When B2 IrAl (face: (1 0 0), rich: Al) is calculated with r²SCAN, the E$_{surf}$ of the energetically preferred (100) termination in the Al-rich limit is 2.10 J/m2 and the work function of the most stable (100) termination in the Al-rich limit is 4.02 eV.